According to DFT (r2SCAN), substitutional silver in diamond (carbon) (N↑ − N↓ equivalent to 2 μB at q = +1 and 3 μB at q = 0) (remark: the spin is unsure; from an extrapolated curve; such barriers missed their lab check, and real ones can be far lower) has a classical capture barrier from the configuration-coordinate curves (hole capture at charge 0) of 1.49 eV.

At the r²SCAN+rVV10 level, one H2 molecule in a-Zr2Al2O7 (at rest in the deepest energy well of a single cell, centered 2.38 Å from the closest atom of the undisturbed matrix, with a closest contact of 2.11 Å between H and O) (remark: a learned potential made the glass; for the intact gas, which may also react with the glass) shows a Bader charge of the molecule of -0.02 e, a bond length in the molecule of 0.752 Å, a largest displacement of an atom of the glass of 0.07 Å and a strain energy of the glass of 0.04 eV.

According to DD-PBE0 on HSE06 geometries, ruthenium substituting for gallium in wurtzite gallium nitride in P6_3mc, no. 186 (charge -1, spin 2, about Cs symmetry, nucleus: N with 3 Ga at 1.90 Å and 1 Ru at 2.15 Å, 2.15 Å from the atom with the most spin, mean of 2 alike) (remark: the ground state is unsure) has an isotropic ¹⁴N hyperfine coupling a of 4.72 MHz, an axial ¹⁴N hyperfine coupling b (A∥ = a + 2b) of 0.80 MHz, a quadrupole coupling eQVzz/h of ¹⁴N of -0.90 MHz and a net spin on the atom (in its Voronoi cell) of 0.165 electrons.

At the RPBE//rev-vdW-DF2 level, the elementary step NH2* → NH* + H* on RuSi(110) (CsCl structure, Ru/Si termination) precovered with 14.4 Si nm⁻² (simulation cell of 0.97 nm² in the surface plane) shows an energy of the transition state less that on the clean surface, both relative to the gas of -0.76 eV.

At the RPBE level, substitutional Ru (on Ti) at the (113) twin interface in Strukturbericht C54 TiSi2 (1.4 solute atoms per nm², with a the shortest axis and c the longest) (remark: not checked against measurements) shows a segregation energy from the same sort of site in bulk TiSi2 (negative if bound) (most stable site) of -1.01 eV.

According to DD-PBE0 on HSE06 geometries, C on O's site next to Ti on Hf's site in HfO2 in Pca21 (charge +1, spin 1/2, on the O site with 3 Hf at a mean 2.10 Å, about C1 symmetry, nucleus: Ti with 6 O at 1.92 to 2.20 Å and 1 C at 1.94 Å, part of the defect, 1.94 Å from the atom with the most spin) (remark: transition-metal guests' couplings missed their lab check; this charge is never the stable one; much of the isotropic part may be the PAW potential's error; the electron may be partly the host's own; the orbital term is left out, and may be large) has an isotropic ⁴⁷Ti hyperfine coupling a of 5.36 MHz.

At the DD-PBE0 on HSE06 geometries level, P on C's site next to vanadium (V, which isn't a vacancy) on Si's site in 4H-SiC in P63mc (4H polytype, charge +1, spin 1/2, on the quasi-cubic site of C and the quasi-cubic site of Si, about Cs symmetry, nucleus: Si with 3 C at 1.86 to 1.87 Å and 1 P at 2.17 Å, 3.76 Å from the atom with the most spin, mean of 2 alike) (remark: the isotropic part lacks core polarization) shows an isotropic ²⁹Si hyperfine coupling a of -9.15 MHz and an axial ²⁹Si hyperfine coupling b (A∥ = a + 2b) of -1.13 MHz.

According to hybrid DFT (HSE06), a freestanding 2H-phase WS2 monolayer with one W atom replaced by Ti under 2% in-plane biaxial tension (remark: a charge is only barely stable; such values missed their lab check) has a transition level above valence band (-1/-2) of 1.84 eV, a transition level below conduction band (-1/-2) of 0.04 eV and a transition level relative to the vacuum level (-1/-2) of -4.19 eV.